Computed values

| Formula | Space group | System | Theory | Remark | Result |
|---|---|---|---|---|---|
| Al3Ni | Pnma | r2SCAN structure, axes c < a < b | LAK | - | ρ₀λ product along a (constant mean free path approximation) 18.4 ×10⁻¹⁶ Ω m²; ρλ along the b axis at constant λ 12.7 ×10⁻¹⁶ Ω m²; ρ₀λ product along c (constant mean free path approximation) 16.3 ×10⁻¹⁶ Ω m²; resistivity-mean free path product ρλ in the constant-λ approximation (from the orientationally averaged conductivity) 15.4 ×10⁻¹⁶ Ω m² |
| perovskite SrTiO3 with 2 substitutional Ga_Ti and 1 V_O in 8 formula units | - | most stable configuration found, fully relaxed cell, orthorhombic Pmm2 | r2SCAN+rVV10 | not checked against measurements; its symmetry isn't settled | effective coordination number of Ti 6; largest Ti displacement magnitude u_max from ideal positions 0.03 Å; average Ga bond length 1.910 Å; shortest bond distance involving gallium 1.829 Å; effective coordination number of Ga 4.9; largest Ga displacement magnitude u_max from ideal positions 0.12 Å |
| gas-phase protolysis Ir(acac)(CO)2 + HN(CH3)2 → Ir(N(CH3)2)(CO)2 + Hacac | - | Hacac: acetylacetone (enol), acac: acetylacetonate | transition-state theory with Eckart tunneling on ωB97M-V//ωB97X-D3(BJ) | this method missed its lab check on rates; a lower saddle may exist | base-10 logarithm of the limiting high-pressure rate constant k∞ in cm³ molecule⁻¹ s⁻¹ at 100 °C -28.4; base-10 logarithm of the limiting high-pressure rate constant k∞ in cm³ molecule⁻¹ s⁻¹ at 200 °C -25.5; base-10 logarithm of the limiting high-pressure rate constant k∞ in cm³ molecule⁻¹ s⁻¹ at 300 °C -23.6; base-10 logarithm of the limiting high-pressure rate constant k∞ in cm³ molecule⁻¹ s⁻¹ at 400 °C -22.3 |
| amorphous SiO2 film surface with an areal OH density of 4.1/nm² | - | trimethylaluminium adsorbed on a full inhibitor layer of (dimethylamino)trimethylsilane (bound by SiMe3(NMe2) + H* → SiC3H9* + C2H7N; 2.8 per nm²), less one molecule per cell,, surface cell area 1.45 nm² | HSE06-D3(BJ)//r2SCAN+rVV10 | not checked against measurements; one patch of a glass that a learned potential made; the slab has a lower form | non-dissociative adsorption energy (negative if bound) -0.95 eV |
| antipolar orthorhombic HfO2 (space group Pbca) with substitutional tungsten at 12.5% of cation sites and charge-compensating vacancies at 6.25% of cation sites | - | fully relaxed Hf26W4O64 supercell, one special quasi-random structure | HSE06 on r2SCAN+rVV10 geometries | not checked against measurements | energy relative to the polar orthorhombic Pca2_1 phase 19.2 meV per formula unit |
| a-InGaZnO (In:Ga:Zn = 2:1:1) | - | In atom (bonded to 6 O; 2.81 Å from the defect) at interstitial H (charge +1; as a hydroxyl; nearest metals In at 2.5 Å, Ga at 2.7 Å, In at 2.7 Å, In at 2.8 Å and In at 3.1 Å) | r2SCAN | not checked against measurements; a learned potential made the glass; without the cell's charged background, about 0.2 eV higher per unit of positive charge; with the core hole its sign may differ | In 1s binding energy shift in the initial-state approximation, relative to the In mean in the pristine film -0.02 eV; initial-state In 1s core-level shift (CLS) from the same atom's binding energy in the pristine structure 0.24 eV |
| wurtzite InN | P63mc | Ga on In's site, neutral | PBEsol | the host's gap nearly or wholly closes in this functional | on-site spring constant k_min of gallium in the most compliant direction 13.7 eV/Å²; middle eigenvalue of the on-site force-constant matrix of Ga 14.0 eV/Å²; on-site force constant of Ga along the stiffest direction 14.0 eV/Å² |
| gaseous In(NEtMe)3 | - | name: tris(ethylmethylamido)indium | PBE0-D3(BJ)//ωB97X-D3(BJ) | not checked against measurements | ionization energy without geometry relaxation 6.88 eV; adiabatic ionization energy 6.59 eV; adiabatic electron affinity 0.88 eV; vertical detachment energy (VDE) of the anion 1.60 eV |
| Cu | Fm-3m, No. 225 | Ag_Cu + C_i defect complex, 108-site cell, d_pair = 3.06 Å, 3 host neighbors in common, CN(C–Cu) = 6 | r2SCAN | - | relaxation volume change ΔV_rel on pairing -0.3 Å3; maximum host-atom displacement 0.16 Å; Bader charge on Ag -0.13 e; minimum Ag-Cu distance 2.59 Å; offset Δr(Ag) from the lattice site 0.00 Å; Bader charge on C -0.93 e |
| (Gd, Ta) co-doped monoclinic Hf0.5Zr0.5O2 (P21/c) with 12.5% Gd and 12.5% Ta on the cation sites | - | fully relaxed Hf12Zr12Gd4Ta4O64 supercell, one special quasi-random structure | HSE06 | not checked against measurements | shortest lattice parameter of the pseudocubic cell 5.164 Å; intermediate pseudo-cubic cell parameter 5.216 Å; maximum pseudocubic lattice parameter 5.341 Å |
| [Ni(H2O)6]²⁺ + C5H7NO4²⁻ = [Ni(C5H7NO4)(H2O)3] + 3 H2O (aqueous) | - | ligand, in any protonation state: L-glutamate | ωB97M-V/SMD//B3LYP-D4 with 12 explicit outer waters | this method missed its lab check; the method's mean absolute error on like measurements is 1.8 log units | log stability constant (log₁₀ K) at 25 °C 9.5; standard Gibbs free energy of reaction at 25 °C -54.4 kJ/mol |
| CaZnGe | P6_3/mmc, No. 194 | relaxed using the r2SCAN functional | HSE06 + Boltzmann transport with a constant mean free path | not checked against measurements; its Fermi surface is small, so slight doping could change this greatly | transverse Lorentz-force magnetoresistance Δρ/ρ (mean over three axes, B × MFP = 100 T nm) 3.9 %; transverse Lorentz-force magnetoresistance Δρ/ρ (mean over three axes, B × MFP = 1000 T nm) 220 %; orbital magnetoresistance with field parallel to current (average of three axes, B times mean free path = 100 T nm) 0.27 %; orbital magnetoresistance with field parallel to current (average of three axes, B times mean free path = 1000 T nm) 3.5 % |
| N at the fcc Ir Σ5 (210)[001] symmetric tilt GB | - | area per solute atom of 0.83 nm² | r2SCAN | this method missed its lab check | segregation energy from interstitial solution in bulk iridium to the energetically most favourable site (negative if bound) -1.22 eV |
| amorphous Al3O3N | - | one H2 molecule, at one cell's bottleneck, in a ring of 5 Al, 2 N and 3 O atoms, centred 1.67 Å from the nearest atom of the undisturbed glass, closest contact H to O 1.71 Å | r2SCAN on r2SCAN+rVV10 geometries | not checked against measurements; a learned potential made the glass; bonds of the glass change; for the intact gas, which may also react with the glass | Ea for permeation (highest transition state on the easiest route through the glass vs. the free gas) 2.32 eV; diffusion barrier (highest point on the lowest-barrier path through the glass, relative to the lowest-energy site) 1.78 eV |
| the gas-phase dissociation V(OMe)4 → V(OMe)3 + OCH3 | - | - | ωB97M-V//ωB97X-D3(BJ) | not checked against measurements | bond dissociation energy (BDE) at 0 K 3.36 eV |
| surface reaction AlH(CH3)2Cl* + CoCl* ⟶ AlH(CH3)Cl* + Co(CH3)Cl* on the Al/Co-terminated CoAl(110) slab | - | - | harmonic transition-state theory on optB88-vdW//rev-vdW-DF2 | the same calculation in rev-vdW-DF2 missed its lab check on barriers; the program warned about an electronic state; a lower minimum lies just before the saddle; only an estimate, as no saddle converged; further bonds break past the saddle | log10(kf/s⁻¹) at 200 °C, per site at unit coverages 3.4; log10(kf/s⁻¹) at 300 °C, per site at unit coverages 4.8; log10(kf/s⁻¹) at 400 °C, per site at unit coverages 5.8 |
| SiI2N(C(CH3)(NCH3))(CH3) adsorbed on Ru/Si-terminated CsCl-type RuSi(110) | - | - | rev-vdW-DF2 | - | adsorbate net charge from Bader charge analysis -0.27 e; work function change upon adsorption at one adsorbate per 0.97 nm² -1.15 eV; harmonic ν_max of the adsorbate 3086 cm^-1 |
| Si (001) (2×1 phase, H-capped elsewhere) | - | band of the umbrella of SiH3 bonded to Si (one mode per cell) at the reacting site after the step Si2H6(g) → Si2H5* + H* (at the two atoms of one dimer (bare Si and bare Si)), 2.4 nm² surface cell | r2SCAN+rVV10 | the product may have lower forms | harmonic vibrational frequency 865 cm^-1; ω_harm (D in place of H) 641 cm^-1 |
| rutile GeO2 | P42/mnm | As on Ge's site next to N on O's site, charge 0, atom: Ge with 1 N at 1.86 Å and 5 O at 1.90 to 1.96 Å, 1.9 Å from the defect | r2SCAN ΔSCF | such values missed their lab check | Ge 2p core-level shift relative to the perfect crystal -0.42 eV; initial-state Ge 2p binding-energy shift with respect to the pristine crystal -0.35 eV; final-state term of the Ge 2p CLS (referenced to the defect-free bulk) -0.07 eV |
| gas-phase dissociation SiMe2(NH2)2 → SiMe2(NH2) + NH2 | - | - | B2GP-PLYP-D3(BJ)//ωB97X-D3(BJ) | not checked against measurements | bond dissociation energy (BDE) at 0 K 4.62 eV |
| Ti(N(CH3)2)4/Al(CH3)2Cl/H2 thermal ALD of Al3Ti on Al-terminated Al3Ti(110) | - | doses: 10 Pa for 2 s then 100 Pa for 10 s then 100 Pa for 10 s, with 5 s purges | a mean-field microkinetic model on optB88-vdW//rev-vdW-DF2 (worse than guessing on published processes) | this model missed its lab check; the model has no sink for the precursor's carbon, so any that stays limits growth; saturation is unsure, as dense layers rebuild the surface; no growth of Al3Ti, with solid TiC favoured; that may be false, as this functional puts deposition too far uphill; not yet steady | net areal density of Al atoms added per cycle at 100 °C 0.0057 atoms/nm²; net areal density of Ti atoms added per cycle at 100 °C 0.0064 atoms/nm²; net areal density of Al atoms added per cycle at 200 °C -0.031 atoms/nm²; net areal density of Ti atoms added per cycle at 200 °C -0.010 atoms/nm² |
| Cu2O(100) with 5.6 bridging OH per nm² (a model of copper's native oxide) | - | reaction Zr(NMe2)4 → Zr(NMe2)3* + NMe2* (with further changes of bonds; Zr(NMe2)4 = tetrakis(dimethylamido)zirconium), 1.43 nm² cell, gas at 10 Pa | transition-state theory on HSE06-D3(BJ)//r2SCAN+rVV10 | r2SCAN+rVV10 missed its lab check on sticking probabilities; crowded by its periodic images; includes a rearrangement of the surface; the saddle may be that of another motion; with estimated vibrations | base-10 logarithm of the unimolecular rate constant from the adsorbed state in s⁻¹ at 250 °C 6.7 |
| SiH(GeH3)F-GeH3 + CH3C(O)OOH reaction in water (Si-Ge bond oxidation, cluster model of SiGe) | - | reactants plus 3 explicit H2O, etchant conc. 1 M, multistep oxidative route | ωB97M-V/SMD//B3LYP-D4 | this method missed its lab check; the change with temperature is unreliable; ωB97M-V's barriers for Ge and SiGe are far above those from measured etch rates | Δ‡G at 80 °C (greatest increase from the reactants or any preceding local minimum) 88.1 kJ/mol; log10 of the Eyring rate constant per bond (s⁻¹) at 80 °C and 1 M etchant -0.2 |
| O-site vacancy in 1:1 In:Zn amorphous oxide (cation atomic ratio) | - | independent structural model 6 with 162 atoms | HSE06 (relaxed in HSE06) | a learned potential made the glass; not checked against measurements | long-range diffusion barrier relative to the most stable site, q = +2 1.25 eV |